Simulation summary

[B2GP-PLYP-D3(BJ)//ωB97X-D3(BJ)] gaseous AlO2, name: aluminium dioxide (remark: not checked against measurements; a ground state's spin is unsure): adiabatic ionization energy (rearranged cation) = 10.25 eV
[PBEsol] the (32-51) twin boundary in WC-type MoP (remark: not checked against measurements): grain boundary energy = 1.921 J m⁻²
[r²SCAN] interstitial O at the coincidence interface of Si-terminated CoSi2(111) with β-Si3N4(0001), one solute atom per 0.49 nm², matched at 4:1 surface cells, rotated by 0°, Si3N4 strained by -1.2% and -1.2% (remark: this method missed its lab check; an idealized interface, with no sites tried inside the Si3N4; the fracture surfaces are metastable; includes a transfer of charge that parted faces wouldn't have): change in ideal work of separation per segregant atom, Rice-Wang thermodynamic model, segregant on the Si₃N₄ fracture surface (negative if embrittling) = 2.37 eV, ΔW_sep/A, solute on the Si₃N₄ fracture surface = 0.78 J m⁻²
[RPBE//rev-vdW-DF2] scission of surface-bound CHNH into surface-bound CH and NH on Ru(10-15): reaction barrier measured from the adsorbed reactant = 0.83 eV
[PBEsol on r2SCAN+rVV10 geometries] short-circuited Zr(0001)/Pca2_1-ZrO₂(001)/Zr(0001) heterostructure, monodomain layer 8 cation planes thick, abrupt junctions, hcp Zr strained to be commensurate with it, P taken as the difference from cubic fluorite (remark: the same calculation in r2SCAN+rVV10 missed its lab check; the electrode is strained by up to 6.2%; an electrode reconstructed; includes any change in the interface's bonding): electron barrier change ΔΦn upon polarization switching (away from the electrode minus toward it) = -0.20 eV
[rev-vdW-DF2] bare Si(001)-2×1, band of the Ge-Si stretch of SiH bonded to two Cl and Ge (mixed with the skeletal bend at SiH bonded to two Cl and Ge; one mode per cell) at the reacting site after the step SiH2Cl2(g) → SiHCl2* + H* (at neighbouring atoms of two dimers in one row (bare Ge and bare Ge)), supercell cross-section 2.4 nm² (remark: the product may have lower forms): mean bond length ⟨r⟩ of the stretching bonds = 2.375 angstrom
[r2SCAN+rVV10//rev-vdW-DF2] Ti(NH₃)Br₃* → Ti(HBr)(NH₂)Br₂* on N/Ti-terminated TiN(100) (remark: the same calculation in rev-vdW-DF2 missed its lab check; further bonds break past the saddle): reaction barrier measured from the adsorbed reactant = 1.94 eV
[r²SCAN] bixbyite In2O3 (space group Ia-3), Ni on In's site, on the 8a site with 6 O neighbours at a mean 2.18 Å: shortest Ni–O separation, defect charge +1 = 1.94 angstrom, distance of the Ni atom from the lattice site, charge +1 = 0.00 angstrom, shortest Ni–O separation, defect charge 0 = 1.96 angstrom, distance of the Ni atom from the lattice site, charge 0 = 0.00 angstrom, shortest Ni–O separation, defect charge -1 = 2.11 angstrom, distance of the Ni atom from the lattice site, charge -1 = 0.00 angstrom
[r²SCAN] sinoite (Si₂ON₂), Arᵢ: Q_Bader(Ar), q = 0 = -0.05 e
[HSE06 on r2SCAN+rVV10 geometries] 5-monolayer MoS₂ film with AbA CaC AbA CaC AbA stacking order, atomic planes listed from the bottom, A/B/C for anions and a/b/c for cations (remark: not checked against measurements): electrostatic potential offset of layer 2 relative to layer 1 (averaged over each layer's atoms, layers labelled from the bottom) = 56.1 mV, electrostatic potential offset of layer 3 relative to layer 2 (averaged over each layer's atoms, layers labelled from the bottom) = -49.6 mV, electrostatic potential offset of layer 4 relative to layer 3 (averaged over each layer's atoms, layers labelled from the bottom) = 49.6 mV, electrostatic potential offset of layer 5 relative to layer 4 (averaged over each layer's atoms, layers labelled from the bottom) = -56.1 mV
[ωB97M-V/SMD//B3LYP-D4] SiH(SiH₃)₂–GeH₃ + H2O (aqueous Si–Ge cleavage, SiGe cluster model), neat H₂O, direct path not via an adduct, 3 added explicit H₂O (remark: this method missed its lab check): Gibbs free energy of association of the separated reactants into the reactant complex at 25 °C = 23.4 kJ mol⁻¹, relative Gibbs free energy of TS1 (Si-O bond making, Si-Ge bond breaking, 25 °C, separated reactants = 0) = 133.6 kJ mol⁻¹, Gibbs energy of the first intermediate relative to the separated reactants (with the bond broken and a new group on the center, 25 °C) = 132.5 kJ/mol, second-intermediate free energy referenced to the free reactants (bond broken, entering group bonded to the centre, 25 °C) = 111.7 kJ mol⁻¹, free energy at 25 °C of the third activated complex (2 hydrogen transfers) with the separated reactants taken as zero = 114.1 kJ mol⁻¹, Gibbs free energy change from the separated reactants to the product complex at 25 °C = -18.3 kJ mol⁻¹
[PBEsol on r2SCAN+rVV10 geometries] TiN(111)/t-HfO₂(100)/TiN(111) capacitor (P42/nmc film, Ti-terminated electrodes) under short-circuit boundary conditions, 8 cation planes thick, clamped to the polar phase's lattice, pseudocubic indices, fourfold axis in the plane along the polar phase's long axis, rock-salt TiN strained to fit the film, abrupt single-domain model (remark: the same calculation in HSE06 missed its lab check): electron injection barrier (average of top and bottom contacts) = 0.63 eV, p-type SBH (average of both contacts) = 3.89 eV
[r2SCAN+rVV10] a-Al₂O₃ with an OH site density of 7.2 sites/nm², inhibitor layer of (3-aminopropyl)triethoxysilane (bound by APTES + OH* → SiC9H22NO3* + H2O), simulation cell cross-section 1.11 nm² (remark: this method missed its lab check on layers' densities and losses; another form of the layer is likelier; one patch of a glass that a learned potential made; some protons have moved; the slab has a lower form): differential reaction energy per molecule between coverages of 0 and 0.9 nm⁻² = -0.77 eV, differential reaction energy per molecule between coverages of 0.9 and 1.8 nm⁻² = -0.36 eV
[PBE0-D3(BJ)//ωB97X-D3(BJ)] gas-phase dissociative ionization e⁻ + PH2(SMe) → PH(SMe) + H⁺ + 2 e⁻ (remark: not checked against measurements): thermochemical threshold at 0 K = 16.63 eV
[r²SCAN] MgO, Mn_Mg, most stable configuration of each charge state (remark: not checked against measurements): (+2/+1) CTL above the VBM = 1.42 eV, pressure coefficient of the (+2/+1) transition level relative to the valence band maximum = 1 meV/GPa, pressure coefficient of EC − ε(+2/+1) = 60 meV/GPa
[rev-vdW-DF2] scission of surface-bound CH₂CO into surface-bound CH₂ and CO on Mo(321): d(C–C) at the saddle point for the bond being cleaved = 2.18 angstrom, modulus of the imaginary harmonic frequency of the transition structure on a rigid slab = 304 cm^-1, net Bader charge of the adsorbate at the transition state = -1.49 e, ΔE_ZPE‡ for the forward reaction = -0.08 eV
[r2SCAN on HSE06 geometries] zinc-blende GaAs (space group F-43m), N on As's site next to a vacancy of Ga, charge -1, spin 1, about Cs symmetry, nucleus: As with 3 Ga at 2.44 to 2.46 Å, with the most spin, mean of 2 alike: arsenic-75 quadrupolar coupling constant CQ = 58.6 MHz, atomic spin population (Voronoi partitioning) = 0.405 electrons
[HSE06 on r2SCAN+rVV10 geometries] B-doped layered hexagonal Al₀.₆₇Sc₀.₃₃N (4.17% of cation sites, layers held flat), 0 GPa, Al₃₀Sc₁₆B₂N₄₈ quasirandom supercell, single configuration (remark: this method missed its lab check): computed band gap Eg (counting any defect levels) = 2.84 eV
[HSE06 + Boltzmann transport with a constant mean free path] Ir₂LaB₂C (space group I4/mmm), crystal structure from r2SCAN (remark: the same calculation in r2SCAN missed its lab check): effective carrier density derived from the magnitude of the averaged Hall coefficient at 295 K = 1.92 ×10²² cm⁻³, Hall mobility at 295 K divided by the mean free path in nm = 2.47 cm²/(V s)
[HSE06 ΔSCF on r2SCAN geometries] a-InGaZnO₄ obtained at a quenching rate of 3 K ps⁻¹, In atom (neighbours O at 2.08, 2.09, 2.15, 2.17, 2.18 and 2.41 Å; nearest metal Zn at 2.99 Å), quenched structure 7, no defects (remark: not checked against measurements; a learned potential made the glass): In 3d binding energy relative to the average for indium in the defect-free film = -0.38 eV
[rev-vdW-DF2 on r2SCAN+rVV10 geometries] one He atom on free-standing monolayer 1H-MoS2 with two S vacancies, one in each face and as close as they can be (remark: r2SCAN+rVV10 missed its lab check on the few such cases measured; bonds of the sheet break open; partly strain, at r2SCAN+rVV10's lattice constant): relative energy of the membrane-crossing TS (free gas + sheet = 0) = 3.98 eV, Ea for membrane permeation (from the physisorbed state) = 4.01 eV
[LAK on r2SCAN geometries] Ga-Zn-O in the amorphous phase (Ga:Zn at. ratio 1:2), O atom (bonded to 2 Ga and 1 Zn at 1.82 to 1.94 Å), quenched structure 2, no defects (remark: such values missed their lab check; a learned potential made the glass): electric quadrupole coupling constant C_Q of the O-17 nucleus = 4.26 MHz
[r2SCAN+rVV10//rev-vdW-DF2] Cl atom transfer from adsorbed SiCl₂I₂ to the Si-terminated CoSi₂(111) surface, leaving SiClI₂* (remark: the same calculation in rev-vdW-DF2 missed its lab check): reaction barrier measured from the adsorbed reactant = 1.17 eV, transition-state energy referenced to the vapor-phase reactant = 0.59 eV
[LAK on r2SCAN geometries] In-Zn-O in the amorphous phase (In:Zn at. ratio 1:1), O atom (bonded to 3 In and 1 Zn; to 2 In and 2 Zn without the defect; 2.73 Å from the defect) at an O vacancy holding two H (charge 0; as two H on metals; the missing O was bonded to 2 In and 1 Zn; nearest metals Zn at 1.9 Å, In at 2.0 Å, In at 2.1 Å, In at 3.1 Å and In at 3.4 Å) (remark: such values missed their lab check; a learned potential made the glass; includes a lasting rearrangement of the glass): electric quadrupole coupling constant C_Q of the O-17 nucleus = 1.95 MHz